Simulation summary

compound, system, theory, remark, result
monoclinic Ga₂O₃, "titanium–lithium defect pair (Ti_Ga–Li_Ga), in its lowest form at each charge", DD-r2SCAN, not checked against measurements, "defect relaxation volume in charge state +1 at E_F = E_VBM 4.8 Å³; ΔV_rel (q = +1, E_F = E_C) 12.0 Å³"
cassiterite (O₂Sn), "nitrogen–indium defect pair (N_O–In_Sn), in its lowest form at each charge", DD-r2SCAN, not checked against measurements, "defect relaxation volume in charge state +3 at E_F = E_VBM 10.4 Å³; ΔV_rel (q = +3, E_F = E_C) 36.2 Å³"